[r²SCAN] Ca2H2O2ClBr (P3m1): electron effective mass = 0.40 m_0
[HSE06] Pd6Ge2Si (#189): density of states N(E) averaged over approximately E_F ± 0.2 eV = 0.168 states/eV per atom
[HSE06] RuW2Ta2 (#12): density of states N(E) averaged over approximately E_F ± 0.2 eV = 0.565 states/eV per atom
[PBEsol] Sn4BN3 (#221): density of states N(E) averaged over approximately E_F ± 0.2 eV = 0.203 states/eV per atom, G_VRH = 87.62 GPa, Hill-averaged Young's modulus = 220.1 GPa, elastic tensor component C11 = 246.2 GPa, elastic tensor component C12 = 102.5 GPa, elastic tensor component C44 = 100.1 GPa